Task: estimate the rev-vdW-DF2 result for decomposition of adsorbed SiH3SiHSiH2 to adsorbed SiH2SiH and adsorbed SiH3 on Co/Si-terminated CoSi2(110) (remark: the saddle is mainly another motion than the bond's breaking).
Answer: transition-state Si–Si bond length for the bond being broken 2.40 Å, ν_imag of the transition state (magnitude, slab frozen) 41 1/cm, net Bader charge of the adsorbate at the transition state 0.04 e and ZPE difference between transition state and initial state -0.03 eV